Simulation summary

trigonal CdSb2O6 (P-31m) by r2SCAN+rVV10 → shear modulus μ 57 GPa, E 149 GPa
tetragonal Ba3GeO5 (I4/mcm) by r²SCAN → self-trapped hole (STH) level above E_v 1.36 eV, self-trapped hole (STH) binding energy 0.57 eV, energy level above the VBM of a hole self-trapped on O 1.36 eV
spinel Cr2CdO4 by r2SCAN+U → formation energy from the elements -2.12 eV per atom
orthorhombic BaGeN2 (Pbca) by HSE06 → net spin moment 0.00 μB per atom